{"compound": "SnCu4Ba2Sb3", "space_group": "#115", "method": "r²SCAN", "interband contribution to ε_2 at 0.5 eV": 100, "interband contribution to ε_2 at 0.75 eV": 31, "interband contribution to ε_2 at 1 eV": 16, "interband contribution to ε_2 at 1.25 eV": 8.2, "interband contribution to ε_2 at 1.5 eV": 7.0, "interband contribution to ε_2 at 2 eV": 8.2}
{"compound": "SnTeSe3", "space_group": "#186", "method": "r2SCAN+rVV10", "lightness (L*)": 80, "CIELAB a*": 2, "color parameter b*": -2, "chroma (C*_ab)": 3}
{"compound": "YNiCu4", "space_group": "P-6m2", "method": "r²SCAN", "absorption cross section per unit volume of a small sphere in water from 400 to 700 nm [μm²/μm³]": 21, "absorption cross section per unit volume of a small sphere in water from 700 to 1350 nm [μm²/μm³]": 5.0}
{"compound": "FeBa2O3Br", "space_group": "#129", "method": "r2SCAN+U+rVV10", "conduction-band density-of-states effective mass [m0]": 18, "effective DOS N_c (T = 300 K) [cm^-3]": 1.9e+21, "energy of the next same-spin conduction band above the lowest conduction band [eV]": 0.00, "effective mass (holes) [m0]": 1.3, "m_dh* [m0]": 3.9, "valence band effective density of states N_v at room temperature [cm^-3]": 2e+20}